DFT results

Formula  Case  Functional  Result
clean GaAs(110)  reaction PH3(g) → PH2* + H* (dissociative adsorption; PH2 goes to the Ga atom and H to the N atom) at two bonded surface atoms (bare Ga and bare N), 1.35 nm² cell  r2SCAN+rVV10  d_P-Ga (new bond, final state) 2.34 Å; d_H-N (new bond, final state) 1.03 Å
bare GaAs(110)  reaction PH3(g) → PH2* + H* (dissociative adsorption; PH2 goes to the Ga atom and H to the Bi atom) at two bonded surface atoms (bare Ga and bare Bi), 1.35 nm² cell  r2SCAN+rVV10  d_P-Ga (new bond, final state) 2.34 Å; d_H-Bi (new bond, final state) 1.85 Å